formula	space group	method	result
Sc2ZrC2Bi2	R-3m	r2SCAN+D4	exfoliation energy (E_exf) 19.6 meV/Å^2
Ag2CdGeSe2S2	#42	DFT (r2SCAN)	enthalpy of formation -0.40 eV atom⁻¹